DFT results

[r2SCAN meta-GGA] Li₂HfTiRhIrGeSi (R3m): bulk modulus = 163 GPa